| Compound | Case | Theory | Remark | Result |
|---|---|---|---|---|
| decomposition of adsorbed CCHCHC(CH)CHC to adsorbed CCHCHCCHC and adsorbed CH on the Ru(0001) surface | - | harmonic transition-state theory on rev-vdW-DF2 | this method missed its lab check on barriers | log10 of the forward rate coefficient in s⁻¹ at 200 °C 7.0; log10 of the forward rate coefficient in s⁻¹ at 300 °C 8.1; log10 of the forward rate coefficient in s⁻¹ at 400 °C 9.0; log10 of the reverse rate constant in s⁻¹ at 300 °C, per site at unit coverages 3.5 |
| dissociation of adsorbed CH3CCHC(CH3)O into adsorbed CH3CCHC(CH2)O and H on Mo(110) | - | harmonic transition-state theory on RPBE//rev-vdW-DF2 | - | log10 of the forward rate coefficient in s⁻¹ at 200 °C 6.3; log10 of the forward rate coefficient in s⁻¹ at 300 °C 7.4; log10 of the forward rate coefficient in s⁻¹ at 400 °C 8.1; log10 of the reverse rate constant in s⁻¹ at 300 °C, per site at unit coverages 3.7 |
| the reaction Rh(cod)(Cp)* → Rh(cyclo[CH2CH2CHCHCH2CHCHCH])(Cp)* + H* on Rh(111) precovered with 1.3 (Cp) per nm² | 1.57 nm² cell, cod: 1,5-cyclooctadiene | harmonic transition-state theory on rev-vdW-DF2 | this method missed its lab check on clean surfaces' barriers; may be too fast, as any rise to the separated fragments isn't counted | log10 of the forward rate coefficient in s⁻¹ at 200 °C 6.9; log10 of the forward rate coefficient in s⁻¹ at 300 °C 8.0; log10 of the forward rate coefficient in s⁻¹ at 400 °C 8.8 |